First-principles data

amorphous phase of In-Ga-Zn-O with 1:3:6 cation stoichiometry, O atom (bonded to 3 In and 1 Ga; to 2 In and 1 Ga without the defect; 3.18 Å from the defect) at an O vacancy holding two H (charge 0; as two H on metals; the missing O was bonded to 1 In, 1 Ga and 2 Zn; nearest metals Ga at 1.8 Å, Zn at 1.8 Å, Zn at 2.5 Å, In at 2.9 Å and Zn at 3.5 Å) | HSE06 on r2SCAN geometries (remark: such values missed their lab check; a learned potential made the glass; includes a lasting rearrangement of the glass) | quadrupole coupling C_Q of ¹⁷O: 1.58 MHz
the gas-phase dissociative ionization e⁻ + 1,2,4,5-C6H2F4 → C6HF4⁺ (SMILES Fc1[c]c(F)c(F)cc1F) + H + 2 e⁻, parent molecule: 1,2,4,5-tetrafluorobenzene | r2SCAN-D4//ωB97X-D3(BJ) (remark: a ground state's spin is unsure) | thermochemical threshold energy at 0 K: 13.93 eV